First-principles data

| compound | space group | case | method | result |
|---|---|---|---|---|
| Al4Ga2AsSb5 | Pmm2, No. 25 | neutral lithium interstitial, 24-atom supercell, elemental reference states | PET-OMAD-S+D3(BJ) (machine-learned potential) | defect formation enthalpy ΔH_f -0.73 eV |
| GaCu2Hf2 | P4/mbm, No. 127 | (100)-oriented surface, 13.0-Å-thick slab | r²SCAN | average distance from each atom to its closest neighbor 2.533 Å; extent of the slab's atomic coordinates along the surface normal 11.66 Å; minimum interatomic distance 2.407 Å |
| ordered In0.75Al0.25N | P3m1, No. 156 | lead substitutional on indium (site 1 of 6), on 1 of 18 sublattice sites | r²SCAN | calculated E_LUMO − E_HOMO 0.000 eV |
| ZnHg2CdTe4 | Cm, No. 8 | - | PET-MAD-S 1.6 (machine-learned potential) | cell volume per atom 33.7 Å³ per atom |